| compound | system | functional | remark | quadrupole coupling C_Q of ¹⁷O [MHz] |
|---|---|---|---|---|
| amorphous oxide of In and Zn in the atomic ratio 1:2 | O atom (bonded to 2 In and 2 Zn; 3.62 Å from the defect) at an O vacancy (charge 0; the missing O was bonded to 1 In and 3 Zn; nearest metals In at 1.3 Å, Zn at 1.7 Å, Zn at 2.4 Å, Zn at 2.6 Å and Zn at 3.5 Å) | HSE06 on r2SCAN geometries | such values missed their lab check; a learned potential made the glass | -2.33 |